Simulation summary

HgBiAs (space group R3m, no. 160), (11-20) slab, t_film = 10.0 Å; HSE12s+SOC (remark: doubtful: this k-mesh is coarse for a metal); electron affinity: 3.79 eV
Cs2RuCl6 (space group Fm-3m), (110) surface, 7.2 Å film; HISS; electron affinity: 4.95 eV
MgCuP (space group P4/nmm, no. 129), (001) slab, t_film = 6.1 Å; DFT (LDA); electron affinity: 3.35 eV
Ag2HgGeS3Se (space group Cm), (010) surface, 7.9 Å film; HISS+SOC; electron affinity: 4.24 eV
Sr2CuGe2O7 (space group P-421m, no. 113), (100) slab, t_film = 8.3 Å; SOGGA; electron affinity: 3.88 eV
PbVO3Cl (space group Pnma, no. 62), (001) slab, t_film = 10.7 Å; r²SCAN+rVV10; electron affinity: 5.48 eV
CsScS2 (space group R3m, no. 160), (11-20) slab, t_film = 13.4 Å; DFT (LDA); electron affinity: 2.28 eV
Cs2MoOBr5 (space group I4mm, no. 107), (100) slab, t_film = 3.7 Å; DFT-PBEsol; electron affinity: 4.50 eV
AgBSe2 (space group I-42d, no. 122), (110) slab, t_film = 6.0 Å; r²SCAN+D3(BJ)-ATM; electron affinity: 3.72 eV
ordered Cd0.5Hg0.5Te, (001)-oriented film, ≈12-Å-thick layer, indices in the ordered crystal's lattice basis; optB86b-vdW; electron affinity: 4.10 eV
HfSnPtSe6, Pb_Sn center in a sheet, site fraction 1/4; DFT-HSE06; electron affinity: 5.24 eV
Ag2HgGeS3Te (space group Cm), (010) surface, 4.0 Å film; DFT-r2SCAN; electron affinity: 3.97 eV
PtS2 (space group Pbca), sheet, 1 layer; sX-LDA; electron affinity: 3.76 eV
AlSiTe (space group R-3m, no. 166), free-standing 2D crystal, 2-layer slab; EV93; electron affinity: 2.83 eV
Al3B2As5 (space group R3m, no. 160), (11-20) slab, t_film = 3.7 Å; rev-vdW-DF2; electron affinity: 4.16 eV
monoclinic iron(III) arsenate (space group P21/c, no. 14), (001) slab, t_film = 11.0 Å; HISS (remark: not the ground state); electron affinity: 6.35 eV